## reactant complex of the gas-phase abstraction Ru(Me-amd)2(CO)2 + CH3 → Ru(CH3NC(CH2)NCH3)(Me-amd)(CO)2 + CH4, doublet; Me-amd: N,N'-dimethylacetamidinate
ωB97X-D3(BJ) results
length of the C–H bond that is cleaved in the reaction: 1.10 Å
MBO of the C–H bond that breaks in the reaction: 0.94
separation of the carbon and hydrogen atoms between which the reaction forms a bond: 3.22 Å
C-H Mayer bond order (bond formed by the reaction): 0.00

## substitutional defect Pb_Ga in an unsupported GaSe sheet one monolayer thick
dielectric-dependent range-separated hybrid r2SCAN results
most positive stable charge state: 1 e
most negative thermodynamically stable charge: -1 e

## anatase TiO2 (space group I41/amd), Sn on Ti's site
DD-RSH-CAM results
remark: this charge state isn't settled
Sn–O nearest-neighbour bond length for charge +2: 1.97 Å
distance of the Sn atom from the lattice site, charge +2: 0.13 Å

## non-crystalline In–Ga–Zn oxide with [In]:[Ga]:[Zn] = 2:3:1, O atom (bonded to 1 In and 2 Ga at 1.88 to 2.15 Å), defect-free, quenched sample 3
DFT-r2SCAN results
remark: such values missed their lab check; a learned potential made the glass
¹⁷O C_Q: 5.72 MHz
quadrupolar asymmetry: 0.52

## CH3CH2OH(a) → CH3CH2O(a) + H(a) on the Mo(110) surface with a preadsorbed chlorine density of 8.9 atoms/nm², 1.12 nm² cell
rev-vdW-DF2 results
remark: not checked against measurements; the layer rearranges into a higher form than its reference, and a lower one may exist
reaction energy at infinite separation of the adsorbed species: -0.59 eV

## α-cristobalite SiO2(101) with 4.9 Q³ silanols/nm², Cl atom (in Cl2H2O2W; bonded to W) of the adsorbed product of the step O-WCl3(OH)* + H2O → O-WCl2(OH)2* + HCl (earlier: WCl5 binds at O-H and loses Cl as HCl, then H2O replaces the grafted group's Cl with OH, releasing HCl), coverage 0.61 per nm²
r2SCAN on r2SCAN+rVV10 geometries results
remark: the product may have lower forms
Cl Bader charge (ground state): -0.47 e
Bader charge on Cl in the core-hole state, including the charge of the hole: 0.13 e
Bader electrons gained by the adsorbate upon core-hole creation (overestimates the charge transfer): 0.20

## an extra Sb atom in amorphous Hf41Si11N48, relaxed from the largest voids, mean over sites
RPBE on r2SCAN geometries results
remark: the same calculation in r2SCAN missed its lab check; a learned potential made the glass; single hops understate the barrier to diffusion
energy barrier of the most facile single hop: 2.07 eV
dissolution energy at the saddle point of the lowest-barrier hop, relative to bulk Sb: 3.18 eV

## a-HfO2 carrying 6.7 OH nm⁻², 6.7 nm⁻² of which were then replaced by Cl, recoil ejection of HfCl from the surface, kick along the outward normal to the group HfCl as a whole with ligands that it shared with its neighbours, which has 3 Hf-O, 3 Hf-Cl and 1 Cl-Hf bonds to the surface and whose Hf lies 3.66 Å below the highest atom, 1.19 nm² cell at 0 K, one trajectory after a recoil of 15.38 eV
r2SCAN molecular dynamics results
remark: may be off, as the trajectory didn't conserve energy well; a learned potential made the glass
potential energy gain after 15.21 fs: 2.18 eV
potential energy gain after 31.55 fs: 5.08 eV
potential energy gain after 48.88 fs: 7.12 eV
potential energy gain after 71.79 fs: 8.58 eV
potential energy gain after 101.95 fs: 9.20 eV
potential energy gain after 137.74 fs: 9.04 eV

## clean Si0.5Ge0.5(001)-2×1, band of the rock of CH3 bonded to Si (mixed with the wag of SiH2 bonded to C and Si; 2 modes per cell) at the reacting site after the step SiH3CH3(g) → SiH2CH3* + H* (at the two atoms of one dimer (bare Si and bare Si)), 2.5 nm² cell
DFT-PBEsol results
remark: the product may have lower forms
mean harmonic wavenumber weighted by IR intensity: 822 cm^-1

## tetragonal SrTiO3 (space group I4/mcm), Mg on Ti's site next to a vacancy of O, charge +1, spin 1/2, on the O site with 4 Sr and 2 Ti at a mean 2.49 Å, about C1 symmetry, nucleus: Sr with 12 O at 2.63 to 2.93 Å, 2.89 Å from the atom with the most spin
DFT-HSE06 results
remark: this charge is never the stable one; some of the distortion may be the host's own
N↑ − N↓ in the atom's Voronoi cell: -0.004 electrons
site-projected net spin of s character (PAW sphere): -0.002 electrons
d-orbital spin population in the atom's PAW sphere: -0.002 electrons

## a single Ta adatom at an A step (with a square microfacet) of Hf(0001)
RPBE results
remark: the same calculation in r2SCAN+rVV10 missed its lab check on metal adatoms; functionals disagree on its spin; the slab's magnetism may be an artefact
E_ads(step foot) relative to the gas-phase atom (negative = exothermic): -6.221 eV

## non-crystalline In–Ga–Zn oxide with [In]:[Ga]:[Zn] = 1:2:1, O atom (bonded to 1 In and 2 Ga; 3.30 Å from the defect) at an O vacancy (charge 0; the missing O was bonded to 1 In and 2 Ga; nearest metals Ga at 1.6 Å, Ga at 1.6 Å, In at 2.9 Å, Ga at 3.1 Å and Zn at 3.1 Å)
LAK on r2SCAN geometries results
remark: such values missed their lab check; a learned potential made the glass
¹⁷O C_Q: 5.58 MHz